ordered Sn0.1Si0.9 in Imm2 was studied in r2SCAN, where its enthalpy of formation equals 0.05 eV per atom.

ordered Zr0.5Hf0.5Se2 in C2/m was studied in r²SCAN+rVV10, where its enthalpy of formation equals -1.56 eV per atom.

In2Al2NSb3 in Pmm2 was studied in PBEsol, where its enthalpy of formation equals 0.04 eV per atom.

RhSrP in P-6m2 was studied in HSE06, where its enthalpy of formation equals -1.01 eV per atom.

Within optB88-vdW, BiSbTe2Br2 in Pm is found to have an enthalpy of formation of -0.60 eV per atom.

Within MS2, Cu2CdSiS2Se2 in C2 (remark: doubtful: it includes the strain energy of another functional's geometry) is found to have an enthalpy of formation of -0.40 eV per atom.

Within LDA, ordered W0.5Mo0.5S1.5Te0.5 in P3m1 (remark: doubtful: it includes the strain energy of another functional's geometry) is found to have an enthalpy of formation of -0.78 eV per atom.

Within PET-OMAD-S (machine-learned potential), Zn2CuMg in P4/mmm is found to have an enthalpy of formation of -0.08 eV per atom.

Within r²SCAN+SOC, Ga2B2AsP3 in Pm is found to have an enthalpy of formation of -0.25 eV per atom.

Within PBEsol, Hg3TeS2 in C2 is found to have an enthalpy of formation of -0.14 eV per atom.

Al3Co2 in I4/mmm was studied in RPA@PBEsol (remark: doubtful: it includes the strain energy of another functional's geometry), where its enthalpy of formation equals -0.41 eV per atom.

Within MACE-MPA-0 (machine-learned potential), In5N2As3 in Imm2 is found to have an enthalpy of formation of -0.03 eV per atom.

Ti6CSb in R-3 was studied in r2SCAN, where its enthalpy of formation equals -0.49 eV per atom.

PbSnGe2Si8 in P1 was studied in LDA (remark: doubtful: it includes the strain energy of another functional's geometry), where its enthalpy of formation equals 0.11 eV per atom.

ordered SnZnSe1.5Te0.5 in C2 was studied in MACE-MPA-0 (machine-learned potential) (remark: doubtful: it relaxed to a cell whose proportions differ from the given one's by over 8%), where its enthalpy of formation equals -0.41 eV per atom.

ordered Ti3ZnAl1.5In0.5 in I4mm was studied in r²SCAN+SOC (remark: doubtful: it includes the strain energy of another functional's geometry), where its enthalpy of formation equals -0.34 eV per atom.

VTaAsP in Imm2 was studied in PET-OMat-S (machine-learned potential), where its enthalpy of formation equals -0.67 eV per atom.

Within HSE06, BiNb3Ta2 in Amm2 is found to have an enthalpy of formation of 0.03 eV per atom.

Al2MgGeN4 in I-42m was studied in MS2 (remark: doubtful: it includes the strain energy of another functional's geometry), where its enthalpy of formation equals -1.02 eV per atom.

ZnRuSrH6 in R3m was studied in r²SCAN+D3(BJ)+SOC, where its enthalpy of formation equals -0.34 eV per atom.

AuCuEr2 in Fm-3m was studied in PET-OMat-S (machine-learned potential), where its enthalpy of formation equals -0.58 eV per atom.

Within HSE06, AlB2P3 in P3m1 is found to have an enthalpy of formation of -0.30 eV per atom.

Within r²SCAN+rVV10, InRb2CsBr2Cl2 in P2/m is found to have an enthalpy of formation of -1.86 eV per atom.

Within r²SCAN+SOC, Be3Hg3Se4Te2 in P3m1 is found to have an enthalpy of formation of -0.39 eV per atom.

RuCu3 in Pmmm was studied in TM, where its enthalpy of formation equals 0.22 eV per atom.

Zn2CdSeTe2 in I-4m2 was studied in HSE06, where its enthalpy of formation equals -0.66 eV per atom.

Within PET-OMAD-S (machine-learned potential), ordered In0.5Sc0.5BN2 in I-42m is found to have an enthalpy of formation of -0.53 eV per atom.

Al2GaB2As5 in Imm2 was studied in PBEsol, where its enthalpy of formation equals -0.08 eV per atom.

Within SCAN, MoTiTa2P4 in Pmm2 (remark: doubtful: it includes the strain energy of another functional's geometry) is found to have an enthalpy of formation of -0.93 eV per atom.

Within r²SCAN+rVV10, Rb2MnCl4 in I4/mmm (remark: doubtful: it includes the strain energy of another functional's geometry) is found to have an enthalpy of formation of -2.09 eV per atom.

ordered Sn0.125Si0.375Ge0.5 in Pm was studied in r2SCAN, where its enthalpy of formation equals 0.06 eV per atom.

PbGe3 in R-3m was studied in PBEsol+SOC (remark: doubtful: it includes the strain energy of another functional's geometry), where its enthalpy of formation equals 0.19 eV per atom.